Calculated properties

| Compound | Space group | Method | low-frequency dielectric constant | expt. |
|---|---|---|---|---|
| cubic BiTlNa2 | Fm-3m, #225 | r2SCAN+rVV10 | 221.1 | - |
| rhombohedral Cs3Sb2I9 | R3m, #160 | r2SCAN+rVV10 | 11.1 | - |
| orthorhombic BaLiBr3 | Ama2, #40 | r2SCAN+rVV10 | 8.9 | - |
| trigonal CdScLiP2 | P3m1, #156 | r2SCAN+rVV10 | 26.5 | - |
| monoclinic TiNa2O3 | C2/c, #15 | r2SCAN | 9.5 | - |
| trigonal Zn2CaP2 | P-3m1, #164 | r2SCAN+rVV10 | 17.0 | - |
| monoclinic KBr2Cl | P2/m, #10 | r2SCAN+rVV10 | 49.5 | - |
| alpha-AlNaO2 | - | r2SCAN | 7.9 | - |
| monoclinic ordered Rb0.5Na0.5ScO2 | P2/m, #10 | r2SCAN+rVV10 | 24.4 | - |
| β-BeO | - | r2SCAN | 6.8 | BeO (P63mc): static permittivity = 6.5 (ceramic, at 1 MHz) |
| monoclinic LaBrCl2 | P21/m, #11 | r2SCAN+rVV10 | 9.0 | - |
| orthorhombic ScTbS3 | Pnma, #62 | r2SCAN | 20.2 | - |
| KLuS2 | R-3m | r2SCAN | 10.9 | - |
| tetragonal Al2TeSe4 | I4/m, #87 | r2SCAN+rVV10 | 16.4 | - |
| orthorhombic Au2BaP4 | Fddd, #70 | r2SCAN+rVV10 | 19.6 | - |
| orthorhombic B2SO6 | Ibam, #72 | r2SCAN+rVV10 | 8.6 | - |